Calculated properties

Crystal  Symmetry  Theory  Result
rhombohedral Sr$_{3}$La$_{3}$ScSe$_{8}$  R$\bar{3}$m  r2SCAN+rVV10  interband part of Im ε(ω) at a photon energy of 0.5 eV 6.0; interband part of Im ε(ω) at a photon energy of 0.75 eV 1.7; interband part of Im ε(ω) at a photon energy of 1 eV 1.2; interband part of Im ε(ω) at a photon energy of 1.25 eV 0.56; interband part of Im ε(ω) at a photon energy of 1.5 eV 0.55; interband part of Im ε(ω) at a photon energy of 2 eV 1.2
trigonal Sc$_{2}$Hf$_{3}$N$_{4}$  P$\bar{3}$m1  r²SCAN  interband part of Im ε(ω) at a photon energy of 3 eV 4.6; interband part of Im ε(ω) at a photon energy of 5 eV 6.0
orthorhombic Sc$_{3}$HfZr$_{4}$  Pmm2  r²SCAN  interband part of Im ε(ω) at a photon energy of 3 eV 15; interband part of Im ε(ω) at a photon energy of 5 eV 6.4
BaMg11Ag  C2/m  r²SCAN  interband part of Im ε(ω) at a photon energy of 3 eV 4.8; interband part of Im ε(ω) at a photon energy of 5 eV 1.2
CrSbSe2  R-3m  r²SCAN  interband part of Im ε(ω) at a photon energy of 3 eV 13; interband part of Im ε(ω) at a photon energy of 5 eV 6.8
tetragonal YTi$_{2}$CoIr  I4mm  r²SCAN  interband part of Im ε(ω) at a photon energy of 0.5 eV 57; interband part of Im ε(ω) at a photon energy of 0.75 eV 34; interband part of Im ε(ω) at a photon energy of 1 eV 30; interband part of Im ε(ω) at a photon energy of 1.25 eV 28; interband part of Im ε(ω) at a photon energy of 1.5 eV 21; interband part of Im ε(ω) at a photon energy of 2 eV 18
La3Pd2ZnIn3  P-62m  r²SCAN  interband part of Im ε(ω) at a photon energy of 0.5 eV 39; interband part of Im ε(ω) at a photon energy of 0.75 eV 45; interband part of Im ε(ω) at a photon energy of 1 eV 42; interband part of Im ε(ω) at a photon energy of 1.25 eV 38; interband part of Im ε(ω) at a photon energy of 1.5 eV 31; interband part of Im ε(ω) at a photon energy of 2 eV 20
orthorhombic TiRhIrCu  Pmmm  r²SCAN  interband part of Im ε(ω) at a photon energy of 0.5 eV 43; interband part of Im ε(ω) at a photon energy of 0.75 eV 32; interband part of Im ε(ω) at a photon energy of 1 eV 27; interband part of Im ε(ω) at a photon energy of 1.25 eV 33; interband part of Im ε(ω) at a photon energy of 1.5 eV 36; interband part of Im ε(ω) at a photon energy of 2 eV 47
tetragonal Sr$_{2}$Ir$_{4}$GaGe$_{3}$  P$\bar{4}$m2  r²SCAN  interband part of Im ε(ω) at a photon energy of 3 eV 10; interband part of Im ε(ω) at a photon energy of 5 eV 5.5
ZrCuGe  Pnma  r²SCAN  interband part of Im ε(ω) at a photon energy of 3 eV 15; interband part of Im ε(ω) at a photon energy of 5 eV 12
tetragonal BaPt$_{4}$Au$_{8}$  I4/mmm  r²SCAN  interband part of Im ε(ω) at a photon energy of 0.5 eV 55; interband part of Im ε(ω) at a photon energy of 0.75 eV 53; interband part of Im ε(ω) at a photon energy of 1 eV 38; interband part of Im ε(ω) at a photon energy of 1.25 eV 24; interband part of Im ε(ω) at a photon energy of 1.5 eV 21; interband part of Im ε(ω) at a photon energy of 2 eV 15
orthorhombic Sr$_{2}$RhIrGe$_{2}$  Ibam  r2SCAN+rVV10  interband part of Im ε(ω) at a photon energy of 3 eV 8.6; interband part of Im ε(ω) at a photon energy of 5 eV 4.7
orthorhombic Pd$_{4}$Pt$_{2}$B  Fddd  r²SCAN  interband part of Im ε(ω) at a photon energy of 0.5 eV 75; interband part of Im ε(ω) at a photon energy of 0.75 eV 54; interband part of Im ε(ω) at a photon energy of 1 eV 41; interband part of Im ε(ω) at a photon energy of 1.25 eV 31; interband part of Im ε(ω) at a photon energy of 1.5 eV 26; interband part of Im ε(ω) at a photon energy of 2 eV 17
RhPt5B3  C2/m  r²SCAN  interband part of Im ε(ω) at a photon energy of 3 eV 11; interband part of Im ε(ω) at a photon energy of 5 eV 12
tetragonal ScZnGa$_{5}$  P4/mmm  r²SCAN  interband part of Im ε(ω) at a photon energy of 3 eV 16; interband part of Im ε(ω) at a photon energy of 5 eV 7.4
orthorhombic LaY$_{3}$Al$_{2}$  Pmc2$_{1}$  r²SCAN  interband part of Im ε(ω) at a photon energy of 3 eV 12; interband part of Im ε(ω) at a photon energy of 5 eV 5.1
tetragonal La$_{2}$MgSnN  P4/mmm  r²SCAN  interband part of Im ε(ω) at a photon energy of 3 eV 12; interband part of Im ε(ω) at a photon energy of 5 eV 9.0
Nb5Si2As  I4/mcm  r²SCAN  interband part of Im ε(ω) at a photon energy of 3 eV 16; interband part of Im ε(ω) at a photon energy of 5 eV 12
cubic Ca$_{6}$Sn$_{2}$ON  Fm$\bar{3}$m  r²SCAN  interband part of Im ε(ω) at a photon energy of 0.5 eV 4.5; interband part of Im ε(ω) at a photon energy of 0.75 eV 2.6; interband part of Im ε(ω) at a photon energy of 1 eV 2.2; interband part of Im ε(ω) at a photon energy of 1.25 eV 1.9; interband part of Im ε(ω) at a photon energy of 1.5 eV 1.7; interband part of Im ε(ω) at a photon energy of 2 eV 2.5
trigonal Y$_{3}$MgAl$_{8}$  P3m1  r²SCAN  interband part of Im ε(ω) at a photon energy of 0.5 eV 109; interband part of Im ε(ω) at a photon energy of 0.75 eV 63; interband part of Im ε(ω) at a photon energy of 1 eV 39; interband part of Im ε(ω) at a photon energy of 1.25 eV 32; interband part of Im ε(ω) at a photon energy of 1.5 eV 27; interband part of Im ε(ω) at a photon energy of 2 eV 29
tetragonal HfZrNbPd  P4mm  r²SCAN  interband part of Im ε(ω) at a photon energy of 3 eV 11; interband part of Im ε(ω) at a photon energy of 5 eV 11
trigonal Ca$_{2}$Zn$_{6}$In  P$\bar{3}$m1  r²SCAN  interband part of Im ε(ω) at a photon energy of 3 eV 9.7; interband part of Im ε(ω) at a photon energy of 5 eV 3.9
SrCuAu4Sn2  R-3m  r²SCAN  interband part of Im ε(ω) at a photon energy of 0.5 eV 54; interband part of Im ε(ω) at a photon energy of 0.75 eV 50; interband part of Im ε(ω) at a photon energy of 1 eV 41; interband part of Im ε(ω) at a photon energy of 1.25 eV 33; interband part of Im ε(ω) at a photon energy of 1.5 eV 20; interband part of Im ε(ω) at a photon energy of 2 eV 17
monoclinic Ca$_{3}$NiGa$_{3}$  C2/m  r²SCAN  interband part of Im ε(ω) at a photon energy of 3 eV 6.4; interband part of Im ε(ω) at a photon energy of 5 eV 5.0